Simulation summary

Within HSE06, GdYFe₂O₆ in No. 26 is found to have a theoretical direct gap Eg^dir of 3.65 eV, a density of 6.64 g/cc and a signed distance to the hull of all other phases (positive above) of 11 meV/atom. CdZrSn₅O₁₃ in No. 12 was studied in HSE06, where its theoretical direct gap Eg^dir equals 2.94 eV, its theoretical Eg (with SOC) equals 2.94 eV, its density equals 6.68 g/cc and its signed distance to the hull of all other phases (positive above) equals 31 meV/atom. Zn₇HfPO₄N₅ in No. 9 was studied in HSE06, where its theoretical direct gap Eg^dir equals 2.57 eV, its density equals 6.22 g/cc and its signed distance to the hull of all other phases (positive above) equals 75 meV/atom. LiBiSe2 in R-3m was studied in HSE06, where its theoretical direct gap Eg^dir equals 1.54 eV.